We ran r²SCAN+D3(BJ) on PtTaSe3Te in Cm and found that its density of states within about 0.2 eV of the Fermi level is 0.553 states/eV per atom.

When Ta2CN (11-20) in P-6m2 (8.9 Å film) is calculated with BEEF-vdW, the density of states within about 0.2 eV of the Fermi level is 0.491 states/eV per atom.

When Pt2FeW (110) in P4/mmm (5.8 Å film) is calculated with r²SCAN+rVV10, the density of states within about 0.2 eV of the Fermi level is 0.750 states/eV per atom, the spin polarisation near the Fermi level is -33.25 % and the largest spin moment on one atom is 3.415 μB.

We ran r²SCAN+rVV10 on CoSc2SiGe (010) in C2/m (7.8 Å film) and found that its density of states within about 0.2 eV of the Fermi level is 0.843 states/eV per atom.